{"formula": "Ge4SSeTe2", "sg": "R3m, no. 160", "xc": "r2SCAN meta-GGA", "me* [m₀]": 0.24}